DFT results

V3Au2 (I4/mmm) was studied in DFT (r2SCAN), where its calculated band gap with SOC equals 0.00 eV.
V₂WIr₃ (P4/mmm) was studied in DFT (r2SCAN), where its calculated band gap with SOC equals 0.00 eV.
Ag4AuIn (C2/m) was studied in DFT (r2SCAN), where its calculated band gap with SOC equals 0.00 eV.
Within hybrid DFT (HSE06), Li₄MgCdSn₂ (P4̄m2) is found to have a calculated band gap with SOC of 0.00 eV.